{"formula": "TaRuO4(1 1 0) surface", "sg": "I4_1md, tetragonal", "case": "thickness t = 7.2 Å", "xc": "HSE", "remark": "doubtful", "calculated electronic band gap [eV]": 1.1}
{"formula": "SnGe3", "sg": "Cm", "case": "Bi substituting for Ge (site 10 of 12), 1 in 36", "xc": "r²SCAN", "substitution energy E_sub [eV]": 0.8}
{"formula": "ZrSn2S4Se2", "sg": "C2/m", "case": "sheet, 2 layers", "xc": "HISS", "average electron effective mass [m_e]": 0.76}
{"formula": "In2Ga3As3Sb2", "sg": "I-4m2, tetragonal", "case": "neutral missing gallium atom (next to 4 Sb), 30 atoms/cell", "xc": "r²SCAN", "mean radial shift ⟨Δr⟩ of the defect's first neighbours (negative if inward) [angstrom]": -0.314, "largest displacement of a host atom [angstrom]": 0.316}
{"formula": "Ba2HfS2Se2(1 0 0) surface", "sg": "I4/mmm, tetragonal", "case": "thickness t = 9.8 Å", "xc": "HSE", "specific surface energy [J/m²]": 0.5}
{"formula": "V11W2", "sg": "R-3m", "case": "neutral V vacancy (6-fold site), 52-atom cell", "xc": "HSE", "near-Fermi-level density of states (DOS, window half-width ≈ 0.4 eV) [states/eV per atom]": 0.590}
{"formula": "Sn2GeSi3N8", "sg": "R3m, rhombohedral", "case": "cerium at the tin position (4-fold site), site fraction 1/4", "xc": "HSE", "calculated largest E_g near the Fermi energy [eV]": 2.057, "calculated E_LUMO − E_HOMO [eV]": 2.057}
{"formula": "CsRbCd2P2", "sg": "P-3m1, trigonal", "case": "neutral cadmium-on-phosphorus antisite, 24 atoms/cell", "xc": "DFT-LDA", "remark": "doubtful: the moment doesn't fit the electron count, so bands are partly filled on this k-mesh", "calculated E_LUMO − E_HOMO [eV]": 0.000}
{"formula": "Cd3STe2", "sg": "P3m1", "xc": "WC", "calculated minimum direct band gap [eV]": 0.158}
{"formula": "Li2TlAsS4(1 0 0) surface", "sg": "I-42m, tetragonal", "case": "thickness t = 6.6 Å", "xc": "rev-vdW-DF2", "remark": "doubtful: it includes the strain energy of another functional's geometry", "specific surface energy [J/m²]": 0.4}
{"formula": "Zr4InSiC2", "sg": "P-6m2, hexagonal", "xc": "GGA-PBEsol", "E_form [eV atom⁻¹]": -0.8}
{"formula": "AgCo2GaF8", "sg": "Cmmm, orthorhombic", "case": "neutral gallium-on-cobalt antisite, 24-atom simulation cell, with respect to the elemental phases", "xc": "GGA-PBEsol", "remark": "not the ground state", "E_f [eV]": -1.9}
{"formula": "La2Al2Ge", "sg": "Cmcm, orthorhombic", "case": "neutral missing aluminum atom (next to 1 Al and 2 Ge), 30 atoms/cell", "xc": "r²SCAN", "mean radial shift ⟨Δr⟩ of the defect's first neighbours (negative if inward) [angstrom]": 0.059, "largest displacement of a host atom [angstrom]": 0.178}
{"formula": "Sr7Ca3(0 0 1) surface", "sg": "P-1, triclinic", "case": "thickness t = 10.2 Å", "xc": "r2SCAN+D3(BJ)", "specific surface energy [J/m²]": 0.5}
{"formula": "Pb3Sn2SeTe4", "sg": "Imm2", "case": "(010) surface, 12.6 Å film", "xc": "DFT-LDA", "CBM depth below vacuum [eV]": 3.8}
{"formula": "YPt2Al3", "sg": "P-3m1, trigonal", "xc": "r²SCAN", "unit-cell edge length a [angstrom]": 5.374, "unit-cell parameter c [angstrom]": 4.181}
{"formula": "Li2PbO3 (lithium metaplumbate)", "case": "(010)-cut slab, thickness t ≈ 14 Å", "xc": "HISS+SOC", "valence band maximum below the vacuum level [eV]": 6.8}
{"formula": "MgPtSn", "sg": "P-62m, hexagonal", "xc": "GGA-PBEsol", "lowest ω_opt(Γ) (< 0 if imaginary) [cm-1]": 59.27}
{"formula": "MgYPt2", "sg": "Fm-3m", "xc": "SevenNet-l3i5 (machine-learned potential)", "VRH shear modulus G [GPa]": 10.66, "VRH Young's modulus [GPa]": 31.06, "C11 [GPa]": 128.0, "C12 [GPa]": 117.2, "C44 [GPa]": 16.72, "Hill-averaged Poisson ratio": 0.457}
{"formula": "Y2ScAlN4", "sg": "C2/m, monoclinic", "xc": "r²SCAN", "calculated largest E_g near the Fermi energy [eV]": 0.702, "calculated E_LUMO − E_HOMO [eV]": 0.702}
{"formula": "Ba5AgZn4(1 1 0) surface", "sg": "P4/mmm, tetragonal", "case": "thickness t = 8.5 Å", "xc": "DFT-LDA", "remark": "doubtful: it includes the strain energy of another functional's geometry", "specific surface energy [J/m²]": 0.7}
{"formula": "MoReS3Te", "sg": "Pm, monoclinic", "xc": "rVV10", "near-Fermi-level density of states (DOS, window half-width ≈ 0.4 eV) [states/eV per atom]": 0.467}
{"formula": "SrCuInSe3(0 1 0) surface", "sg": "P2_1/m, monoclinic", "case": "thickness t = 4.0 Å", "xc": "HSE", "specific surface energy [J/m²]": 0.3}
{"formula": "In5Ga3As4Sb4", "sg": "P1, triclinic", "case": "neutral arsenic-on-gallium antisite (site 2 of 3), 32-atom simulation cell, with respect to the elemental phases", "xc": "MACE-MPA-0 (machine-learned potential)", "E_f [eV]": 1.2}